Crystal	System	Theory	Remark	Zero-point vibrational energy correction to the activation energy of permeation, with respect to N<sub>2</sub> gas [eV]
added nitrogen atom in amorphous Ta<sub>50</sub>Si<sub>20</sub>N<sub>30</sub>	avg. across cells	DFT (r2SCAN)	not checked against measurements; exchange with the host's own atoms wasn't searched, and may be easier; a learned potential made the glass	0.00